Computed values

DFT-r2SCAN predicts that Hf4TlGaPbN2 (P3m1) has a formation energy of -0.94 eV per atom.
DFT-r2SCAN gives Na8SnGe7O12 (R3) a formation energy of -1.55 eV per atom.
optB86b-vdW gives CuBeTe2 (R3m) a formation energy of -0.16 eV per atom.
DFT-r2SCAN gives ZnAl2P2S (P3m1) a formation energy of -0.83 eV per atom.
DFT-r2SCAN predicts that Ti6Ni17Ge7 (I4mm) has a formation energy of -0.49 eV per atom.
rev-vdW-DF2 gives WBSe3 (R3m) a formation energy of -0.39 eV per atom.
DFT-PBEsol gives CeFe2P2 (I4/mmm) a formation energy of -1.08 eV per atom.
r2SCAN+rVV10 gives LaAlN2 (I-42d) a formation energy of -1.48 eV per atom.